{"formula": "Cd₂HgS₂Te", "sg": "I-4m2, no. 119", "case": "(100)-oriented surface, 8.6 Å thick", "xc": "vdW-DF3-opt1", "EA [eV]": 4.70}
{"formula": "Ti₃Cu₄Al", "sg": "Pmm2, no. 25", "case": "substitutional Ni on the Cu site (NiCu) (site 3 of 3), 1 in every 16 substituted", "xc": "r2SCAN+rVV10", "remark": "doubtful: it includes the strain energy of another functional's geometry", "substitutional energy [eV]": -0.35}
{"formula": "GdNbO4", "sg": "C2/c", "case": "(110) surface, 4.8 Å film", "xc": "DFT (PBEsol)", "surface energy γ [J/m²]": 1.05}
{"formula": "ordered Cd₀.₅Hg₀.₅S", "sg": "Pna2₁, no. 33", "case": "substitutional P on the S site (PS) (site 2 of 2), 1 in every 16 substituted", "xc": "DFT (r2SCAN)", "substitutional energy [eV]": 2.06}
{"formula": "Sc2Fe2CSn2", "sg": "C2/m", "xc": "DFT (PBEsol)", "B_0 [GPa]": 107}
{"formula": "NiSi2P3", "sg": "Imm2", "case": "(100) surface, 7.0 Å film", "xc": "DFT (r2SCAN)", "E_vac − E_VBM [eV]": 5.49}
{"formula": "MgZrIrAl", "sg": "F-43m, no. 216", "xc": "MS1", "calculated widest gap in the density of states around E_F [eV]": 0.996, "calculated energy separation between the highest filled and lowest empty states [eV]": 0.996}
{"formula": "NbNiSi2", "sg": "P4/nmm", "case": "(100) surface, 7.1 Å film", "xc": "TM", "DOS within ~0.2 eV of E_F [states/eV per atom]": 0.770, "largest local spin magnetic moment μ_spin [μ_B]": 0.002}
{"formula": "Cs₃Au₂Br", "sg": "P4/mmm, no. 123", "case": "(101)-oriented surface, 8.0 Å thick", "xc": "MS1", "EA [eV]": 1.39}
{"formula": "Sb2SSeTe", "case": "neutral S vacancy (site 1 of 2) in a sheet, 20-atom cell", "xc": "HSEsol", "EA [eV]": 4.33}
{"formula": "CsCl-type RuAl", "case": "substitutional Re on the Ru site (ReRu), 1 in every 16 substituted", "xc": "DFT (PBEsol)", "substitutional energy [eV]": 1.28}
{"formula": "Nb₂VC₂", "sg": "P4/mbm, no. 127", "xc": "LAK", "DOS within ~0.4 eV of E_F [states/eV per atom]": 0.455, "ΔE_mix vs. P4/mbm Nb₃C₂ and P4/mbm V₃C₂ [meV per atom]": -68.72}
{"formula": "Ta₂N", "sg": "P-31m, no. 162", "xc": "HISS+SOC", "DOS within ~0.4 eV of E_F [states/eV per atom]": 0.275}
{"formula": "SrSbO2Cl", "sg": "P21/m", "case": "(010) surface, 4.2 Å film", "xc": "HSEsol", "calculated lowest direct bandgap [eV]": 3.884}
{"formula": "TiIr6Rh", "sg": "Fm-3m", "case": "Au substituting for Rh, 1 in 4", "xc": "MACE-MPA-0 (machine-learned potential)", "substitutional energy [eV]": 1.66}
{"formula": "K₆MnTe₄", "sg": "P6₃mc, no. 186", "case": "substitutional Fe on the Mn site (FeMn), 1 in every 4 substituted", "xc": "DFT (r2SCAN)", "unit-cell parameter a [angstrom]": 10.96, "unit cell dimension c [angstrom]": 8.401, "average nearest-neighbor distance at the 4-coordinate dopant site [angstrom]": 2.726, "change in average atomic volume [%]": -0.391}
{"formula": "Ca2CuO3", "sg": "Immm", "case": "P substituting for Cu, 1 in 5", "xc": "DFT (LDA)", "remark": "doubtful: it includes the strain energy of another functional's geometry", "substitutional energy [eV]": -1.60}
{"formula": "rock salt InAs", "case": "substitutional Sb on the In site (SbIn), 1 in every 27 substituted", "xc": "PET-OMat-S (machine-learned potential)", "substitutional energy [eV]": 0.08}
{"formula": "HfTi₃VN₅", "sg": "Cm, no. 8", "case": "neutral vanadium on the Ti site (site 3 of 3), 30-site supercell", "xc": "r2SCAN-L", "DOS within ~0.4 eV of E_F [states/eV per atom]": 0.431}
{"formula": "Au₄Al", "sg": "I4/m, no. 87", "case": "(110)-oriented surface, 10.2 Å thick", "xc": "DFT (PBEsol)", "remark": "doubtful", "DOS within ~0.2 eV of E_F [states/eV per atom]": 0.262}
{"formula": "LaPdGeP", "sg": "P4/nmm, no. 129", "xc": "BLYP", "DOS within ~0.4 eV of E_F [states/eV per atom]": 0.496}
{"formula": "Ba₂V₂O₇", "sg": "C2/m, no. 12", "case": "(110)-oriented surface, 12.3 Å thick", "xc": "vdW-DF3-opt2", "E_vac − E_VBM [eV]": 5.83}
{"formula": "Y₂AlN₃", "sg": "C2/m, no. 12", "xc": "AK13", "calculated VBM–CBM gap [eV]": 1.37}
{"formula": "Rb2LiTiCl6", "sg": "P-3m1", "case": "(10-10) surface, 12.1 Å film", "xc": "SOGGA", "net magnetization [Bohr magnetons per atom]": 0.10}